Relaxed structures from a DFT study of Si on C's site near the interface of SiO2 on 4H-SiC(1-100)

They can include metastable forms and reference structures, such as a clean host or a free molecule. Learned potentials proposed many of the starting structures, and made any amorphous part.

A periodic cell (C79H4O69Si113, charge +1, net moment 1 μB), relaxed in r2SCAN:
265
Lattice="12.3112 0 0 0 10.0772 0 -0.1149 0.7693 25.09" pbc="T T T"
Si 7.608 5.102 0.15
Si 4.538 5.275 0.172
C 7.71 6.973 0.162
C 1.523 7.201 0.226
C 4.624 7.188 0.159
H 3.055 10.042 0.183
Si 10.793 5.082 0.314
Si 1.509 5.31 0.302
C 10.8 6.948 0.328
Si 9.065 9.636 0.842
C 6.074 4.561 1.05
Si 3.047 2.792 1.126
C 9.166 4.562 1.136
Si 6.16 7.734 1.091
Si 3.073 7.768 1.134
Si 0.044 2.694 1.168
Si 6.102 2.698 1.152
Si 9.216 2.725 1.213
C 0.031 4.553 1.175
C 3.052 4.685 1.185
Si 9.216 7.47 1.158
Si 12.298 7.759 1.161
C 3.048 9.632 1.203
C 6.09 9.629 1.243
C 12.292 9.655 1.158
Si 1.526 0.201 2.045
C 1.558 2.093 2.041
C 4.564 2.098 2.006
Si 4.549 0.204 2.064
Si 10.838 0.289 2.059
C 7.64 2.126 2.065
C 10.79 2.152 2.056
Si 7.512 0.245 2.229
Si 6.116 5.211 2.888
Si 9.188 5.198 2.941
Si 12.296 5.218 2.949
C 3.061 7.146 2.921
C 6.148 7.108 2.875
C 12.292 7.119 2.927
Si 3.054 5.258 2.953
C 9.204 7.091 2.966
Si 1.526 2.718 3.827
Si 4.577 2.716 3.81
Si 7.66 2.727 3.845
Si 10.758 2.73 3.841
C 1.519 4.608 3.843
C 4.591 4.603 3.811
C 7.648 4.601 3.815
C 10.742 4.607 3.822
Si 7.66 7.736 3.829
Si 10.752 7.748 3.818
Si 1.517 7.756 3.826
Si 4.599 7.755 3.805
C 1.499 9.644 3.821
C 4.582 9.645 3.834
C 10.72 9.643 3.805
C 7.643 9.624 3.92
Si 3.038 0.192 4.723
Si 9.205 0.199 4.738
Si 12.278 0.197 4.717
C 3.05 2.088 4.708
C 6.119 2.086 4.696
C 9.211 2.095 4.711
C 12.288 2.092 4.709
Si 6.101 0.193 4.762
Si 1.509 5.237 5.623
Si 4.59 5.233 5.596
Si 7.66 5.237 5.604
Si 10.741 5.243 5.604
C 1.512 7.131 5.606
C 4.597 7.129 5.584
C 7.667 7.126 5.6
C 10.747 7.137 5.596
Si 3.044 2.715 6.485
Si 6.126 2.714 6.474
Si 9.213 2.717 6.499
Si 12.277 2.719 6.492
C 3.053 4.604 6.5
C 6.121 4.599 6.474
C 9.209 4.607 6.486
C 12.27 4.608 6.5
Si 3.055 7.749 6.495
Si 6.13 7.751 6.492
Si 9.21 7.756 6.496
Si 12.279 7.754 6.504
C 3.039 9.638 6.494
C 6.119 9.638 6.514
C 9.216 9.645 6.504
C 12.273 9.641 6.49
C 4.588 2.086 7.337
C 1.495 2.089 7.363
C 7.667 2.089 7.358
C 10.751 2.098 7.4
Si 1.499 10.272 7.385
Si 4.579 10.268 7.381
Si 7.671 10.273 7.386
Si 10.749 10.277 7.405
Si 6.121 5.231 8.249
Si 3.054 5.231 8.293
Si 9.209 5.238 8.273
Si 12.262 5.236 8.29
C 3.059 7.125 8.277
C 6.143 7.122 8.255
C 9.212 7.131 8.27
C 12.272 7.129 8.287
Si 1.485 2.706 9.139
Si 4.592 2.712 9.095
Si 7.664 2.715 9.134
C 7.657 4.603 9.105
C 4.59 9.622 9.14
Si 10.751 2.723 9.197
C 1.489 4.596 9.156
C 4.607 4.6 9.177
C 10.728 4.614 9.216
Si 4.619 7.739 9.156
Si 1.511 7.751 9.162
Si 7.676 7.756 9.162
Si 10.731 7.758 9.191
C 1.496 9.638 9.161
C 7.68 9.641 9.153
C 10.755 9.647 9.181
C 3.05 2.054 9.922
C 6.11 2.077 9.969
C 9.196 2.087 10.03
Si 3.054 10.234 10.023
Si 6.127 10.27 10.009
C -0.017 2.106 10.116
Si -0.027 10.279 10.095
Si 9.216 10.281 10.059
Si 1.483 5.242 10.928
Si 7.647 5.241 10.857
C 1.517 7.133 10.938
C 4.662 7.119 10.938
C 7.681 7.14 10.943
Si 4.647 5.226 10.995
Si 10.719 5.266 11.028
C 10.712 7.158 10.998
Si 3.034 2.706 11.622
Si 6.067 2.681 11.726
Si 9.209 2.691 11.807
C 3.033 4.593 11.754
C 9.122 4.568 11.784
Si 3.108 7.703 11.786
Si -0.031 7.772 11.819
Si 6.173 7.806 11.84
C 3.069 9.574 11.805
C 6.137 9.679 11.774
C 9.219 9.699 11.847
Si -0.017 2.762 11.938
C 6.207 4.555 11.868
C -0.045 4.657 11.934
Si 9.176 7.823 11.883
C -0.022 9.634 11.889
C 4.514 2.094 12.599
C 7.603 2.119 12.643
C 1.609 2.056 12.657
C 10.733 2.093 12.727
Si 1.563 10.23 12.698
Si 4.589 10.28 12.664
Si 7.647 10.331 12.688
Si 10.759 10.297 12.801
O 8.699 4.947 13.157
O 3.281 6.929 13.238
O 12.239 7.112 13.32
Si 7.156 4.452 13.535
Si 2.99 5.338 13.463
O 6.382 7.49 13.467
O 8.976 7.562 13.515
Si 0.082 5.514 13.62
H 10.664 2.485 13.752
O 7.307 2.838 13.896
O 2.119 2.529 13.958
Si 3.764 2.776 14.134
H 4.622 9.822 14.068
O 1.561 5.251 14.206
O 1.71 9.73 14.231
O 7.609 9.715 14.202
O 4.006 4.404 14.336
Si 7.655 8.084 14.342
O 10.817 9.826 14.372
O 11.376 5.09 14.799
O 6.66 5.125 14.883
O 4.197 2.068 15.495
O 2.794 7.744 15.722
Si 1.754 8.996 15.665
O 7.651 7.794 15.936
Si 11.188 9.4 15.894
O 0.233 8.504 15.962
O 11.024 3.089 16.447
Si 11.332 4.679 16.36
Si 6.103 5.156 16.395
O 5.071 6.406 16.46
O 9.956 8.667 16.61
O 11.525 0.604 16.806
Si 3.98 7.524 16.817
O 2.269 10.089 16.762
Si 4.193 2.831 16.923
O 5.483 3.775 16.966
O 2.952 3.858 17.086
O 0.443 4.932 17.136
O 10.113 5.442 17.079
O 4.618 9.021 17.098
Si 8.508 8.332 17.238
O 7.403 5.261 17.308
Si 11.704 2.029 17.459
O 0.935 2.429 17.735
Si 3.581 10.144 17.725
Si 1.533 3.936 17.831
O 4.162 1.568 17.945
Si 8.799 5.525 18.014
O 7.771 9.616 17.965
O 3.219 7.096 18.192
O 8.684 7.133 18.355
O 11.024 2.135 18.923
O 8.919 4.347 19.155
O 3.186 9.582 19.199
O 1.816 4.357 19.368
Si 3.338 7.997 19.532
Si 8.031 10.166 19.495
O 9.606 9.754 19.612
O 7.926 1.753 19.801
O 4.842 7.742 20.072
Si 8.59 3.223 20.296
O 11.7 8.133 20.398
Si 11.324 2.146 20.507
O 2.115 7.581 20.483
O 7.032 9.282 20.488
Si 10.68 9.359 20.747
Si 1.231 4.338 20.869
O 0.233 3.067 21.006
Si 6.114 8.01 21.02
O 11.547 10.707 21.042
O 9.947 2.782 21.113
O 0.41 5.728 21.104
Si 0.644 7.334 21.095
O 6.947 6.619 21.19
O 7.823 4.131 21.444
O 2.462 4.131 21.941
O 9.658 9.019 21.961
Si 7.808 5.617 22.137
O 9.231 6.43 22.351
O 5.455 8.213 22.482
O 0.696 7.923 22.589
Si 9.347 7.902 23.057
O 3.011 9.089 23.163
Si 2.763 4.504 23.484
Si 9.188 1.89 23.639
Si 1.47 8.838 23.647
Si 4.557 8.896 23.607
O 7.313 5.388 23.68
O 0.802 10.343 23.659
O 5.284 10.398 23.679
O 4.112 5.418 23.751
O 10.554 1.027 23.854
O 1.479 5.42 23.901
O 7.949 8.222 23.884
H 10.718 5.393 24.005
O 10.623 8.144 24.035
O 8.011 0.862 24.451
Si 12.06 1.1 24.556
O 2.892 3.261 24.568
Si 6.243 1.077 24.713
O 9.181 3.115 24.687
O -0.027 2.713 24.767
O 6.063 2.686 24.755

A periodic cell (C79H4O69Si113, charge +2), relaxed in HSE06:
265
Lattice="12.3112 0 0 0 10.0772 0 -0.1149 0.7693 25.09" pbc="T T T"
Si 7.629 5.032 0.112
C 7.775 6.872 0.124
Si 4.544 5.293 0.166
C 1.525 7.203 0.241
C 4.665 7.228 0.165
H 3.053 10.075 0.178
Si 10.797 5.042 0.304
Si 1.5 5.307 0.316
C 10.816 6.912 0.308
Si 8.91 9.487 0.719
C 6.837 9.54 0.876
C 6.076 4.562 1.049
Si 6.295 7.693 1.015
Si 6.086 2.703 1.147
Si 3.011 2.817 1.109
C 9.175 4.53 1.141
Si 3.091 7.757 1.13
C 12.14 9.634 1.131
Si 0.014 2.661 1.177
Si 9.21 2.706 1.206
C 0.023 4.526 1.19
C 3.053 4.699 1.192
Si 9.248 7.362 1.185
Si 12.282 7.735 1.159
C 3.038 9.638 1.184
Si 1.441 0.2 2.039
C 1.541 2.083 2.044
C 4.543 2.121 2.023
C 10.749 2.095 2.069
C 7.63 2.162 2.092
Si 10.713 0.238 2.157
Si 4.363 0.319 2.175
Si 7.535 0.366 2.299
C 6.172 7.138 2.838
Si 6.125 5.225 2.872
C 12.29 7.109 2.929
C 3.067 7.153 2.916
Si 9.195 5.168 2.952
Si 12.292 5.204 2.953
Si 3.053 5.263 2.957
C 9.218 7.055 2.987
Si 1.516 2.719 3.83
Si 4.577 2.745 3.842
C 1.521 4.606 3.843
C 4.598 4.622 3.806
C 7.644 4.613 3.82
C 10.746 4.586 3.828
Si 1.515 7.745 3.826
Si 4.615 7.74 3.781
Si 7.673 7.721 3.823
Si 10.758 7.722 3.844
C 1.485 9.639 3.807
C 4.61 9.646 3.812
Si 10.749 2.714 3.852
Si 7.66 2.755 3.878
C 7.655 9.625 3.902
C 10.718 9.619 3.864
Si 3.014 0.203 4.726
Si 12.275 0.19 4.741
C 3.047 2.092 4.706
C 6.117 2.095 4.7
C 9.204 2.092 4.723
C 12.285 2.083 4.709
Si 6.113 0.21 4.773
Si 9.21 0.199 4.777
Si 1.51 5.234 5.627
Si 4.595 5.241 5.598
Si 7.664 5.244 5.612
Si 10.745 5.232 5.613
C 1.515 7.129 5.6
C 4.608 7.138 5.564
C 7.672 7.134 5.594
C 10.752 7.123 5.609
Si 3.043 2.719 6.492
Si 6.127 2.721 6.488
Si 9.214 2.719 6.514
Si 12.277 2.715 6.496
C 3.058 4.607 6.493
C 6.124 4.605 6.47
C 9.209 4.606 6.485
C 12.274 4.603 6.498
Si -0.026 7.746 6.513
Si 3.061 7.744 6.487
Si 6.137 7.752 6.489
Si 9.215 7.75 6.504
C 3.047 9.636 6.476
C 6.125 9.64 6.503
C 9.214 9.64 6.518
C 12.28 9.636 6.498
C 4.588 2.087 7.329
C 1.498 2.087 7.356
C 7.667 2.089 7.356
C 10.753 2.096 7.397
Si 1.502 10.271 7.388
Si 4.583 10.272 7.377
Si 7.674 10.275 7.396
Si 10.755 10.275 7.415
Si 6.124 5.234 8.249
C 6.146 7.124 8.243
Si 3.056 5.231 8.292
Si 9.213 5.237 8.277
Si 12.264 5.232 8.293
C -0.035 7.125 8.285
C 3.065 7.125 8.263
C 9.214 7.128 8.267
Si 1.488 2.705 9.137
Si 4.593 2.713 9.093
Si 7.666 2.717 9.136
C 1.492 4.594 9.146
C 7.659 4.602 9.096
Si 4.623 7.738 9.149
C 4.593 9.622 9.124
C 7.682 9.64 9.148
Si 10.755 2.721 9.198
C 4.609 4.601 9.166
C 10.73 4.612 9.21
Si 1.516 7.748 9.158
Si 7.678 7.755 9.158
Si 10.734 7.754 9.192
C 1.503 9.635 9.153
C 10.76 9.644 9.178
C 3.053 2.051 9.909
C 6.111 2.076 9.956
C 9.199 2.086 10.019
Si 3.06 10.233 10.019
Si 6.129 10.271 10.002
C -0.013 2.102 10.105
Si -0.021 10.276 10.095
Si 9.22 10.281 10.056
Si 1.484 5.24 10.921
Si 7.649 5.24 10.85
C 1.521 7.13 10.926
C 4.668 7.118 10.923
C 7.683 7.139 10.929
Si 4.65 5.225 10.987
Si 10.719 5.262 11.026
C 10.713 7.156 10.987
Si 3.037 2.704 11.613
Si 6.068 2.679 11.716
C 3.036 4.591 11.736
Si 9.212 2.69 11.798
C 6.209 4.552 11.849
C 9.12 4.568 11.782
Si 3.113 7.7 11.773
Si -0.029 7.767 11.809
Si 6.177 7.809 11.828
C 3.076 9.572 11.789
C 6.139 9.682 11.757
C 9.224 9.701 11.835
Si -0.011 2.757 11.929
C -0.042 4.653 11.92
Si 9.176 7.826 11.87
C -0.015 9.63 11.881
C 1.616 2.055 12.65
C 4.514 2.095 12.585
C 7.605 2.123 12.632
C 10.738 2.091 12.71
Si 1.573 10.226 12.694
Si 4.593 10.283 12.651
Si 7.65 10.334 12.673
Si 10.765 10.297 12.796
O 8.694 4.944 13.132
O 3.288 6.925 13.217
O 12.235 7.102 13.302
Si 2.99 5.337 13.446
O 6.386 7.498 13.446
Si 7.155 4.448 13.519
O 8.972 7.564 13.492
Si 0.083 5.509 13.611
H 10.671 2.481 13.735
O 2.12 2.535 13.926
O 7.312 2.836 13.865
Si 3.76 2.78 14.124
H 4.633 9.826 14.053
O 1.564 5.254 14.18
O 1.74 9.717 14.217
O 7.609 9.717 14.179
O 4.001 4.404 14.314
Si 7.657 8.09 14.323
O 10.828 9.835 14.362
O 11.388 5.076 14.789
O 6.632 5.119 14.851
O 4.187 2.079 15.485
O 2.801 7.739 15.738
Si 1.771 8.998 15.664
O 7.657 7.797 15.909
O 0.244 8.528 15.95
Si 11.19 9.406 15.89
O 11.027 3.083 16.434
Si 11.344 4.667 16.352
Si 6.106 5.151 16.377
O 5.079 6.401 16.462
O 9.962 8.653 16.584
O 11.498 0.602 16.815
Si 3.99 7.518 16.829
O 2.294 10.09 16.751
Si 4.202 2.826 16.922
O 5.487 3.776 16.952
O 2.958 3.838 17.118
O 0.455 4.912 17.123
O 10.135 5.438 17.072
O 4.631 9.011 17.099
O 7.428 5.246 17.249
Si 8.515 8.324 17.215
Si 11.691 2.028 17.461
O 0.927 2.41 17.721
Si 3.601 10.139 17.717
Si 1.527 3.91 17.834
O 4.196 1.556 17.929
O 7.779 9.61 17.933
Si 8.807 5.513 17.984
O 3.253 7.097 18.215
O 8.681 7.119 18.322
O 11.019 2.16 18.922
O 8.908 4.339 19.123
O 3.198 9.589 19.192
O 1.775 4.327 19.378
Si 3.325 8.011 19.546
Si 8.005 10.182 19.456
O 9.572 9.765 19.62
O 7.879 1.762 19.733
O 4.788 7.75 20.177
Si 8.553 3.215 20.257
O 11.672 8.133 20.385
O 7.004 9.295 20.439
Si 11.269 2.152 20.515
O 2.074 7.615 20.465
Si 10.661 9.366 20.728
Si 1.184 4.332 20.87
O 0.165 3.087 21.038
Si 6.101 8.063 21.042
O 11.538 10.704 21.006
O 9.87 2.74 21.097
O 0.396 5.738 21.102
Si 0.615 7.343 21.076
O 6.914 6.669 21.259
O 7.775 4.155 21.375
O 2.422 4.136 21.948
O 9.667 8.991 21.96
Si 7.778 5.599 22.12
O 9.202 6.402 22.389
O 5.524 8.395 22.521
O 0.659 7.92 22.585
Si 9.352 7.882 23.047
O 2.98 9.032 23.162
O 7.657 1.297 23.347
Si 2.743 4.524 23.474
O 10.601 1.149 23.613
Si 1.442 8.817 23.639
Si 4.524 8.962 23.616
O 7.293 5.313 23.664
O 0.804 10.331 23.704
O 4.09 5.444 23.756
O 5.042 10.516 23.816
O 1.466 5.432 23.919
O 7.984 8.241 23.926
H 10.716 5.336 24.003
O 10.619 8.12 24.045
Si 9.105 1.554 24.075
Si 6.349 1.192 24.365
Si 11.997 1.108 24.49
O 2.878 3.285 24.57
O 9.103 3.046 24.709
O -0.037 2.695 24.789
O 5.994 2.722 24.786

A periodic cell (C79H4O69Si113, charge +1, net moment 1 μB), relaxed in HSE06:
265
Lattice="12.3112 0 0 0 10.0772 0 -0.1149 0.7693 25.09" pbc="T T T"
Si 7.606 5.099 0.148
Si 4.529 5.287 0.169
C 7.726 6.974 0.161
C 1.506 7.195 0.239
C 4.618 7.203 0.152
H 3.049 10.029 0.161
Si 10.787 5.059 0.317
Si 1.499 5.304 0.319
C 10.797 6.928 0.327
Si 9.204 9.575 0.926
Si 6.076 2.716 1.147
Si 3.039 2.796 1.125
C 9.164 4.549 1.144
C 6.069 4.58 1.058
Si 3.07 7.762 1.13
Si 6.183 7.752 1.051
C 12.227 9.646 1.141
C 6.212 9.663 1.094
Si 0.032 2.674 1.177
Si 9.197 2.711 1.208
C 0.021 4.537 1.19
C 3.048 4.687 1.192
Si 9.224 7.413 1.208
Si 12.283 7.744 1.171
C 3.059 9.631 1.184
Si 1.523 0.201 2.037
Si 4.597 0.213 2.012
C 1.552 2.086 2.046
C 4.556 2.102 2.014
C 7.626 2.137 2.074
C 10.774 2.131 2.079
Si 7.532 0.293 2.208
Si 10.874 0.283 2.214
Si 6.118 5.224 2.88
C 3.065 7.146 2.918
C 6.159 7.127 2.853
C 12.294 7.111 2.937
Si -0.015 5.208 2.956
Si 9.192 5.175 2.958
Si 3.057 5.258 2.955
C 9.217 7.057 3.004
Si 1.528 2.714 3.829
Si 4.579 2.717 3.809
C 1.523 4.604 3.846
C 4.596 4.607 3.808
C 7.643 4.6 3.819
C 10.749 4.596 3.835
Si 1.524 7.75 3.826
Si 7.667 7.73 3.823
Si 10.765 7.728 3.848
Si 4.612 7.755 3.787
C 1.506 9.639 3.812
C 4.613 9.647 3.792
Si 7.657 2.73 3.854
Si 10.759 2.726 3.858
C 7.666 9.628 3.884
C 10.762 9.625 3.895
Si 3.059 0.192 4.697
Si 6.115 0.194 4.744
C -0.016 2.084 4.715
C 3.056 2.086 4.705
C 6.12 2.083 4.695
C 9.211 2.092 4.716
Si -0.001 0.191 4.759
Si 9.215 0.199 4.757
Si 1.514 5.233 5.624
Si 4.596 5.234 5.59
Si 7.664 5.237 5.603
Si 10.748 5.236 5.614
C 1.518 7.128 5.605
C 4.606 7.131 5.57
C 7.672 7.128 5.596
C 10.757 7.125 5.616
Si -0.026 2.715 6.495
Si 3.05 2.712 6.48
Si 6.13 2.713 6.47
Si 9.216 2.715 6.502
C 3.06 4.603 6.495
C 6.125 4.599 6.468
C 9.211 4.604 6.485
C 12.278 4.603 6.502
Si -0.02 7.747 6.514
Si 3.066 7.747 6.485
Si 6.137 7.75 6.483
Si 9.215 7.751 6.498
C -0.015 9.634 6.514
C 3.055 9.636 6.472
C 6.131 9.637 6.496
C 9.22 9.64 6.51
C 4.594 2.083 7.328
C 1.505 2.085 7.358
C 7.67 2.087 7.352
C 10.757 2.095 7.395
Si 1.52 10.269 7.387
Si 4.59 10.267 7.365
Si 7.677 10.271 7.382
Si 10.76 10.274 7.407
Si 6.126 5.23 8.241
C 6.148 7.121 8.244
Si 3.059 5.229 8.286
Si 9.214 5.235 8.27
Si 12.268 5.231 8.29
C -0.031 7.123 8.29
C 3.067 7.123 8.266
C 9.217 7.128 8.267
Si 1.493 2.703 9.132
Si 4.598 2.711 9.084
Si 7.669 2.714 9.126
C 1.496 4.593 9.148
C 7.661 4.601 9.094
Si 4.626 7.736 9.145
C 4.599 9.62 9.122
C 7.686 9.639 9.144
Si 10.758 2.719 9.19
C 4.612 4.599 9.166
C 10.732 4.611 9.211
Si 1.52 7.747 9.157
Si 7.68 7.754 9.153
Si 10.736 7.753 9.188
C 1.51 9.634 9.157
C 10.763 9.643 9.177
C 3.058 2.05 9.908
C 6.115 2.075 9.953
C 9.201 2.085 10.016
Si 3.066 10.231 10.015
Si 6.133 10.27 9.993
Si 9.222 10.28 10.048
C -0.009 2.102 10.104
Si -0.016 10.275 10.089
Si 7.652 5.239 10.844
Si 1.486 5.239 10.918
C 1.523 7.129 10.929
C 4.67 7.117 10.924
C 7.685 7.138 10.929
Si 4.652 5.224 10.98
Si 10.72 5.261 11.021
C 10.714 7.155 10.988
Si 3.04 2.703 11.608
Si 6.071 2.679 11.709
C 3.038 4.59 11.736
Si 9.214 2.69 11.791
C 6.211 4.552 11.848
C 9.122 4.569 11.781
Si 3.116 7.699 11.772
Si -0.026 7.766 11.807
Si 6.179 7.809 11.825
C 3.08 9.571 11.791
C 6.143 9.682 11.754
C 9.226 9.701 11.832
Si -0.008 2.756 11.922
C -0.042 4.652 11.921
Si 9.178 7.825 11.868
C -0.014 9.63 11.881
C 1.618 2.054 12.647
C 4.519 2.095 12.583
C 7.608 2.124 12.629
Si 4.597 10.283 12.647
C 10.74 2.091 12.707
Si 1.575 10.226 12.688
Si 7.653 10.335 12.666
Si 10.766 10.297 12.79
O 8.695 4.945 13.132
O 3.288 6.924 13.22
O 12.237 7.103 13.303
Si 2.991 5.337 13.443
O 6.388 7.503 13.447
Si 7.155 4.448 13.514
O 8.973 7.568 13.494
Si 0.084 5.509 13.61
H 10.672 2.481 13.732
O 2.123 2.532 13.925
O 7.316 2.837 13.864
Si 3.763 2.78 14.119
H 4.64 9.83 14.051
O 1.565 5.253 14.18
O 1.736 9.72 14.216
O 7.611 9.724 14.176
O 4 4.404 14.315
Si 7.658 8.097 14.322
O 10.825 9.837 14.361
O 6.629 5.118 14.847
O 11.392 5.087 14.797
O 4.188 2.083 15.483
O 2.794 7.743 15.739
Si 1.765 9.003 15.661
O 7.655 7.813 15.911
Si 11.186 9.414 15.888
O 0.239 8.533 15.952
O 11.028 3.09 16.436
Si 11.343 4.676 16.359
Si 6.102 5.156 16.371
O 5.072 6.405 16.46
O 9.956 8.67 16.592
O 2.288 10.096 16.748
O 11.502 0.613 16.806
Si 3.983 7.522 16.83
Si 4.198 2.831 16.919
O 5.483 3.782 16.952
O 2.954 3.842 17.116
O 0.452 4.918 17.134
O 10.131 5.439 17.083
O 4.625 9.016 17.098
O 7.424 5.257 17.243
Si 8.507 8.34 17.221
Si 11.69 2.034 17.463
O 0.925 2.416 17.724
Si 3.594 10.143 17.717
Si 1.526 3.916 17.842
O 4.19 1.56 17.926
O 7.77 9.623 17.944
Si 8.798 5.522 17.99
O 3.244 7.103 18.215
O 8.674 7.129 18.321
O 11.014 2.161 18.919
O 8.883 4.352 19.132
O 3.188 9.594 19.189
O 1.784 4.326 19.383
Si 3.312 8.016 19.55
Si 7.991 10.192 19.475
O 9.556 9.773 19.632
O 7.866 1.775 19.755
O 4.778 7.757 20.17
Si 8.541 3.233 20.279
O 11.653 8.138 20.382
O 6.983 9.305 20.447
Si 11.262 2.157 20.515
O 2.051 7.625 20.457
Si 10.648 9.372 20.742
Si 1.185 4.333 20.877
O 0.164 3.087 21.027
O 11.53 10.709 21.004
O 9.87 2.757 21.091
O 0.387 5.737 21.085
Si 0.595 7.344 21.077
Si 6.086 8.064 21.053
O 6.914 6.675 21.244
O 7.778 4.174 21.405
O 2.415 4.133 21.955
O 9.658 9.009 21.974
Si 7.778 5.63 22.14
O 9.203 6.434 22.381
O 5.496 8.36 22.527
O 0.624 7.907 22.586
Si 9.339 7.906 23.071
O 2.943 8.991 23.128
Si 2.739 4.511 23.49
O 10.571 1.143 23.641
O 7.596 1.163 23.566
Si 1.413 8.807 23.641
Si 4.483 8.947 23.607
O 7.292 5.394 23.686
O 0.772 10.321 23.68
O 4.973 10.515 23.729
O 4.087 5.424 23.757
O 1.462 5.427 23.919
O 7.971 8.254 23.934
H 10.706 5.358 24.013
O 10.609 8.135 24.064
Si 9.075 1.505 24.185
Si 11.991 1.111 24.497
Si 6.193 1.187 24.466
O 2.865 3.272 24.576
O 9.082 3.043 24.711
O -0.045 2.702 24.786
O 5.944 2.768 24.758
